Within LDA, GeC$_{3}$ (space group No. 115) is found to have a bulk modulus B$_{0}$ of 282 GPa.

Within PBEsol, Ba$_{2}$Cu$_{2}$S$_{3}$O (space group No. 69) is found to have a bulk modulus B$_{0}$ of 65 GPa.

Within SevenNet-0 (machine-learned potential), Sr2PtZn (space group P21/m) is found to have a bulk modulus B$_{0}$ of 34 GPa.

MgMnBi$_{2}$S$_{4}$Br$_{2}$ (space group No. 12) was studied in PET-OMat-S (machine-learned potential) (remark: not the ground state), where its bulk modulus B$_{0}$ equals 34 GPa.

Ti4Si3Ge (space group P2/m) was studied in HSE06, where its bulk modulus B$_{0}$ equals 140 GPa.

CaMg$_{2}$Au$_{3}$ (space group No. 123) was studied in HSE06, where its bulk modulus B$_{0}$ equals 71 GPa.

Within MACE-MPA-0 (machine-learned potential), TaPt (space group No. 123) is found to have a bulk modulus B$_{0}$ of 267 GPa.

Mo4AsP7 (space group P1) was studied in PET-OMat-S (machine-learned potential), where its bulk modulus B$_{0}$ equals 165 GPa.

ordered Sr$_{0.5}$Ca$_{0.5}$Co$_{2}$GaB (space group No. 5) was studied in MACE-MPA-0 (machine-learned potential), where its bulk modulus B$_{0}$ equals 101 GPa.

Ni7Zn3 (space group C2/m) was studied in PBEsol, where its bulk modulus B$_{0}$ equals 194 GPa.

Within PBEsol, KAlSe$_{2}$ (space group No. 15) is found to have a bulk modulus B$_{0}$ of 17 GPa.

Nb$_{2}$MoVS$_{8}$ (space group No. 187) was studied in HSE06+D3(BJ), where its bulk modulus B$_{0}$ equals 64 GPa.

Within PBEsol, Ir$_{3}$PtCu$_{4}$ (space group No. 12) is found to have a bulk modulus B$_{0}$ of 256 GPa.

Within PBEsol, ScRh$_{6}$Ga$_{5}$ (space group No. 65) is found to have a bulk modulus B$_{0}$ of 204 GPa.

Within PET-MAD-S 1.6 (machine-learned potential), Rb2CdF2Cl2 (space group I4/mmm) is found to have a bulk modulus B$_{0}$ of 29 GPa.

Within MACE-MPA-0 (machine-learned potential), In$_{3}$Bi$_{3}$Te$_{5}$Se (space group No. 8) is found to have a bulk modulus B$_{0}$ of 26 GPa.

MgAg$_{8}$Sn$_{2}$ (space group No. 12) was studied in SevenNet-l3i5 (machine-learned potential), where its bulk modulus B$_{0}$ equals 80 GPa.

Cs2Ru4AsP3 (space group Amm2) was studied in SevenNet-0 (machine-learned potential), where its bulk modulus B$_{0}$ equals 46 GPa.

Pd$_{2}$Cu$_{3}$Ga$_{8}$ (space group No. 65) was studied in PET-OMat-S (machine-learned potential) (remark: doubtful: it relaxed to a cell whose proportions differ from the given one's by over 8%), where its bulk modulus B$_{0}$ equals 82 GPa.

In$_{2}$GaAs$_{2}$Sb (space group No. 164) was studied in r²SCAN, where its bulk modulus B$_{0}$ equals 66 GPa.

ordered Zr$_{0.5}$Ti$_{0.5}$NbMn$_{4}$ (space group No. 156) was studied in r²SCAN (remark: doubtful: the cells may be in different spin or electronic states, so their differences needn't come from the stated change), where its bulk modulus B$_{0}$ equals 242 GPa.

LuTeH (space group No. 187) was studied in SevenNet-l3i5 (machine-learned potential), where its bulk modulus B$_{0}$ equals 90 GPa.

Within MACE-MPA-0 (machine-learned potential), ordered YTe$_{0.5}$S$_{0.5}$ (space group No. 160) is found to have a bulk modulus B$_{0}$ of 76 GPa.

Within MACE-MPA-0 (machine-learned potential), Sr$_{2}$Mg$_{6}$Zn$_{3}$ (space group No. 189) is found to have a bulk modulus B$_{0}$ of 29 GPa.